[HSE06+rVV10 on r²SCAN+rVV10 geometries] one Ta atom on substrate-free monolayer 1H-MoTe2 with one vacant Mo site (remark: not checked against measurements; leaving the opening costs more): activation energy for penetration of the sheet from its lowest-energy site = 7.71 eV
[ωB97X-D3(BJ)] gaseous ZnMe2(NCMe)⁻, doublet, anion of: (acetonitrile)dimethylzinc (remark: the ion is at best metastable): charge on the Zn atom from Hirshfeld population analysis (HPA) = 0.39 e, charge per CH3 ligand (Hirshfeld) = -0.40 e, Hirshfeld charge on the acetonitrile ligand = -0.59 e, spin population (Hirshfeld) of the zinc atom = 0.05, Hirshfeld N_α − N_β for each methyl ligand = 0, Hirshfeld spin population on the acetonitrile ligand = 0.94